DFT results

When Hf6RuSb2 in P-62m is calculated with r²SCAN, the ρ × λ (worst axis) is 51.7 ×10⁻¹⁶ Ω m².
When Mn3Pt in I4/mmm is calculated with r²SCAN, the maximum spin moment within an atomic sphere is 3.90 μB. Experimentally, Mn3Pt (phase not stated) has an ordered moment of 3 μB (for Mn, 77 K, atomically ordered).
When Sr3PbBr6Cl2 in C2/m is calculated with r2SCAN+rVV10, the formation enthalpy is -2.1 eV per atom.
We ran r2SCAN+rVV10 shifted to the HSE06 gap on K3PrHo2Te6 in C2/m and found that its zero-frequency electronic refractive index is 2.50, its high-frequency dielectric constant is 6.24, its real refractive index (589 nm) is 2.80, its long-wavelength birefringence is 0.179, its double refraction for 589 nm light is 0.326 and its optical absorption edge at 1 μm⁻¹ (direct transitions only) is 2.79 eV.
When Ti3TaRu4 in I4/mmm is calculated with r²SCAN, the computed E_gap with SO coupling is 0.00 eV.
When Ca2Ir2Ga in C2/c is calculated with r²SCAN (remark: metallic, and in good metals electrons carry most of the heat), the Pugh's ratio B/G is 2.61, the longitudinal sound velocity is 4.05 km s⁻¹, the transverse elastic wave velocity vt is 2.04 km s⁻¹, the average sound velocity is 2.29 km s⁻¹, the Debye temperature θD is 247 K and the amorphous limit of the lattice thermal conductivity is 0.60 W/mK.
When Cs2TlBr3 in C2/m is calculated with r2SCAN+rVV10, the effective mass of electrons at an angle of 9° to the crystallographic a axis is 0.58 m0, the electron effective mass along the b axis is 0.61 m0 and the electron effective mass me* at 9° from the (001) normal is 0.89 m0.
We ran r2SCAN+rVV10 on La6GeP2S3 in C2/m and found that its electric field gradient (EFG) Vzz at phosphorus nuclei is 0.62 ×10²¹ V/m² and its phosphorus electric field gradient (EFG) asymmetry parameter is 0.42.
We ran r2SCAN+SOC on Y7C2NI12 in P-1 and found that its r2SCAN band gap with spin-orbit coupling is 1.23 eV.
When ScNi2Zn in I4/mmm is calculated with r²SCAN, the imaginary part of the interband dielectric function at 3 eV is 8.6 and the imaginary part of the interband dielectric function at 5 eV is 7.4.
When α-FeSO4 is calculated with r2SCAN+U shifted to the HSE06 gap, the optical absorption edge at 1 μm⁻¹ (direct transitions only) is 4.28 eV, the computed optical absorption onset relative to Eg is 0.34 eV, the optical absorption edge at 10 μm⁻¹ (direct transitions only) is 6.11 eV, the α at 589 nm (direct transitions only) is 0.00 per μm and the ideal PCE at 0.5 μm absorber thickness (direct transitions only) is 0.0 %.
We ran r2SCAN+U on MgCoBO4 in Pnma and found that its average Bader volume per Mg atom is 4.6 Å³, its average Bader volume per Co atom is 7.4 Å³, its average Bader volume per B atom is 1.2 Å³ and its average Bader volume per O atom is 11.8 Å³.